We ran PBEsol on UAsTe in I4/mmm, no. 139 and found that its formation energy is -0.62 eV per atom.